DFT results

With WC, we obtain for BaSe [P63/mmc] a direction-averaged hole mass m_h (harmonic mean) of 0.452 m_e.

With r2SCAN+D4, we obtain for Zn3P2O8 [P-1] (-2.25% uniaxial strain along [010], other dimensions held) a direction-averaged hole mass m_h (harmonic mean) of 1.673 m_e, an E(ε) − E(0) of 2.441 meV/atom and a uniaxial tensile stress (negative in compression) of -3.227 GPa.

With r2SCAN, we obtain for ordered Mg0.25Zn0.75Se0.75Te0.25 [Amm2] a direction-averaged hole mass m_h (harmonic mean) of 0.292 m_e.

Calculations on NbAu3S2Se2 [Cmm2] with r2SCAN yield a direction-averaged hole mass m_h (harmonic mean) of 0.467 m_e, a shear modulus (VRH average) of 18.72 GPa, a Young's modulus (Voigt–Reuss–Hill average) of 48.00 GPa, a ν (Hill average) of 0.282 and a polycrystalline longitudinal elastic wave velocity v_l of 2.957 km s⁻¹.

Calculations on C9H4Cl3IO [P-1] (at 3 GPa) with N12 yield a direction-averaged hole mass m_h (harmonic mean) of 2.321 m_e.

Calculations on In3LiAs2S2 [P-4m2] with BEEF-vdW (remark: doubtful: the gap is so narrow that the bands may be inverted) yield a direction-averaged hole mass m_h (harmonic mean) of 0.104 m_e.

Calculations on Sr3As2 [P-3m1] with TASK yield a direction-averaged hole mass m_h (harmonic mean) of 0.490 m_e.

With LAK, we obtain for In2B3N5 [I-4m2] (remark: doubtful) a direction-averaged hole mass m_h (harmonic mean) of 0.560 m_e.

Calculations on VInO4 [I41/a] (on the lattice of ScVO4) with r2SCAN (remark: doubtful) yield a direction-averaged hole mass m_h (harmonic mean) of 1.938 m_e.

With r2SCAN, we obtain for C7H11NO5 [P-1] (+2% uniaxial strain along [010]) (remark: doubtful) a direction-averaged hole mass m_h (harmonic mean) of 7.529 m_e.

Calculations on AuCN [R3m] with r2SCAN+D3(BJ) yield a direction-averaged hole mass m_h (harmonic mean) of 1.370 m_e, an elastic stiffness c11 of 20.41 GPa, an elastic stiffness c12 of 7.46 GPa, an elastic stiffness c13 of 9.00 GPa and an elastic stiffness c33 of 701.4 GPa.

With PBEsol, we obtain for Al7P3As3Sb [Imm2] (remark: doubtful) a direction-averaged hole mass m_h (harmonic mean) of 0.385 m_e.

With vdW-DF, we obtain for Pb7S3Se3Te [R3m] (remark: doubtful) a direction-averaged hole mass m_h (harmonic mean) of 0.159 m_e.

Calculations on SrKP [P4/nmm] with AM05 yield a direction-averaged hole mass m_h (harmonic mean) of 0.935 m_e.

With LDA, we obtain for C2N2Se3 [Pnma] a direction-averaged hole mass m_h (harmonic mean) of 0.879 m_e.

With r2SCAN, we obtain for ordered Sn0.75Ge0.25O2 [Pmmm] (+1% biaxial strain in the (010) plane, other dimensions held) a direction-averaged hole mass m_h (harmonic mean) of 1.626 m_e, an E(ε) − E(0) of 3.619 meV/atom and a direction-averaged in-plane stress σ_ip (positive for tension) of 5.500 GPa.

Calculations on NbSeSH [R3m] (-3% uniaxial strain along [11-20]) with rVV10 yield a direction-averaged hole mass m_h (harmonic mean) of 0.814 m_e, an E(ε) − E(0) of 8.865 meV/atom and a uniaxial tensile stress (negative in compression) of -5.960 GPa.

Calculations on MgHg2Zn3Te6 [P3m1] (-3.6% biaxial strain in the (10-10) plane) with PBEsol (remark: doubtful: the gap is so narrow that the bands may be inverted) yield a direction-averaged hole mass m_h (harmonic mean) of 0.126 m_e.

Calculations on Sn4ZnSe2Te3 [R3m] with r2SCAN (remark: doubtful: the gap is so narrow that the bands may be inverted) yield a direction-averaged hole mass m_h (harmonic mean) of 0.475 m_e.

With r2SCAN, we obtain for ordered LiIn0.5Ga0.5Te2 [I-42m] a direction-averaged hole mass m_h (harmonic mean) of 0.381 m_e.

Calculations on ScBaSiF [P4/nmm] with r2SCAN (remark: doubtful) yield a direction-averaged hole mass m_h (harmonic mean) of 1.125 m_e.

With LDA, we obtain for CdMnSe2 [Cm] (+1.6% biaxial strain in the (001) plane, other dimensions held) (remark: doubtful) a direction-averaged hole mass m_h (harmonic mean) of 0.321 m_e.

With PBEsol+D3, we obtain for ordered Cd0.2Hg0.2Zn0.6Se [Imm2] (+3% biaxial strain in the (001) plane) a direction-averaged hole mass m_h (harmonic mean) of 0.150 m_e.

With rVV10, we obtain for C4H5N2O3P [P21/c] (at 1 GPa) (remark: doubtful) a direction-averaged hole mass m_h (harmonic mean) of 2.211 m_e.